DFT results

Q: What does GGA-PBEsol give for LiNi2Si [Fm-3m, No. 225]?
A: The volume is 10 Å³/atom.